{"compound": "AgCu₅Cl₁₂", "space_group": "P1̄", "method": "r2SCAN+rVV10", "mean electron mass [m_e]": 5.40}
{"compound": "MgHg₂S₃", "space_group": "Imm2", "method": "r2SCAN+rVV10", "mean electron mass [m_e]": 0.14}
{"compound": "Ca₂YRuO₆", "space_group": "Pc", "method": "DFT (r2SCAN)", "mean electron mass [m_e]": 8.50}
{"compound": "RbSrI₂Br", "space_group": "P4/mmm", "method": "r2SCAN+rVV10", "mean electron mass [m_e]": 0.39}
{"compound": "Rb₃AgTe₂", "space_group": "R3̄c", "method": "r2SCAN+rVV10", "mean electron mass [m_e]": 0.33}
{"compound": "PbBAsS4", "space_group": "P21", "method": "r2SCAN+rVV10", "mean electron mass [m_e]": 0.55}
{"compound": "Zn2(SeO4)(TeO3)", "space_group": "P21", "method": "DFT (r2SCAN)", "mean electron mass [m_e]": 1.40}
{"compound": "(S₈)₃(AsI₃)", "space_group": "R3m", "method": "r2SCAN+rVV10", "mean electron mass [m_e]": 4.40}
{"compound": "CsHgIrF₆", "space_group": "P312", "method": "DFT (r2SCAN)", "mean electron mass [m_e]": 1.30}
{"compound": "strontium hexafluorosilicate", "space_group": "Fm3̄m", "method": "DFT (r2SCAN)", "mean electron mass [m_e]": 0.64}
{"compound": "nickel pyroarsenate", "space_group": "P1", "method": "r2SCAN+U", "mean electron mass [m_e]": 0.40}
{"compound": "Rb3AgBe2F8", "space_group": "P-3m1", "method": "DFT (r2SCAN)", "mean electron mass [m_e]": 0.75}